DFT results

scalar-relativistic r²SCAN predicts that the Hf–Hg pair (neutral atoms, isolated) (state: lowest found, ratio: interaction energy / unscreened nuclear repulsion energy) (remark: not checked against measurements) has a screening function at an interatomic distance of 0.45 Å of 0.0413, a screening function at an interatomic distance of 0.5 Å of 0.0323, a screening function at an interatomic distance of 0.6 Å of 0.0197, a screening function at an interatomic distance of 0.7 Å of 0.0126, a screening function at an interatomic distance of 0.8 Å of 0.00830 and a screening function at an interatomic distance of 0.9 Å of 0.00555.